DFT results

Within r²SCAN, Co4PdPt5 (P4/mmm) is found to have a reflectance at a wavelength of 450 nm of 65 %, a reflectance at a wavelength of 550 nm of 68 %, a reflectance at a wavelength of 633 nm of 67 % and a reflectance at a wavelength of 650 nm of 68 %.